## wurtzite ZnO in #186, Zn-site In neighboring a Zn monovacancy, charge +1, spin 1, about Cs symmetry, nucleus: Zn with 4 O at 1.93 to 2.02 Å, 2.02 Å from the atom with the most spin, mean of 2 alike
r²SCAN on HSE06 geometries results
remark: the isotropic part lacks core polarization
a_iso(⁶⁷Zn): -9.96 MHz
axial hyperfine parameter b(⁶⁷Zn) (where A∥ = a + 2b): 1.28 MHz